According to r2SCAN, a Ge dangling bond (backed by two Ge and one O) with added Br near the interface of GeO2 on Ge(001) (0.8 Å into the Ge from interface 1) (remark: one site in one model; the site was built around H, so may be tight; a lower structure may be missing; not checked against measurements) has a passivation reaction energy referenced to molecular Br₂ (E_F at Ge mid-gap, negative = exothermic) of -0.86 eV and a ΔE_rxn for passivation (HBr in, 1/2 H₂ out, E_F at Ge midgap, neg. = exothermic) of -0.33 eV.